Computed values

compound  space group  method  remark  result
rhombohedral Sb₂S₂Se  R3m  r2SCAN+D3(BJ)  -  direction-averaged hole mass mh (harmonic mean) 0.576 m0
tetragonal RbLiGa₂S₄ (rubidium lithium gallium sulfide)  I-4  r2SCAN+D3(BJ)  doubtful  direction-averaged hole mass mh (harmonic mean) 1.091 m0
tetragonal K₄InIBr₄  I4/m  DFT (r2SCAN)  doubtful  direction-averaged hole mass mh (harmonic mean) 0.467 m0
CaSr3S4  P4/mmm  DFT (r2SCAN)  -  direction-averaged hole mass mh (harmonic mean) 0.561 m0
trigonal Cd₅HgTe₆ (cadmium mercury telluride)  P31m  DFT (PBEsol)  -  direction-averaged hole mass mh (harmonic mean) 0.122 m0; arithmetic mean of the Voigt and Reuss shear moduli 13.69 GPa; Young's modulus E in the Hill approximation 36.96 GPa; elastic stiffness constant C11 60.48 GPa; elastic stiffness constant C12 34.28 GPa
rhombohedral HgZn₄S₂Se₃  R3m  r2SCAN+rVV10  -  direction-averaged hole mass mh (harmonic mean) 0.338 m0
Cd3ZnTe4  P3m1  GLLB-SC  -  direction-averaged hole mass mh (harmonic mean) 0.229 m0
orthorhombic Sn₂F₃Cl  Cmcm  DFT (r2SCAN)  doubtful: two programs disagree under PBEsol  direction-averaged hole mass mh (harmonic mean) 1.012 m0
monoclinic SrGe₂Br₅Cl  Cm  MS1  -  direction-averaged hole mass mh (harmonic mean) 1.768 m0
tetragonal Ba₂Ca₂P₂O  I4/mmm  AM05  -  direction-averaged hole mass mh (harmonic mean) 0.251 m0
cubic BaSrAuP (barium strontium gold phosphide)  F-43m  DFT (PBEsol)  -  direction-averaged hole mass mh (harmonic mean) 0.233 m0; arithmetic mean of the Voigt and Reuss shear moduli 26.00 GPa; Young's modulus E in the Hill approximation 65.87 GPa; elastic stiffness constant C11 94.63 GPa; elastic stiffness constant C12 23.30 GPa
Rb2SeO2F4  I4/mmm  DFT (PBEsol)  doubtful  direction-averaged hole mass mh (harmonic mean) 5.950 m0